Q: What does a calculation of effective masses (r²SCAN on HSE06's structure, without spin-orbit coupling) give for CsPbBO3 (space group P213)?
A: The energy separation between the VBM and the opposite-spin valence band edge is 0.00 eV.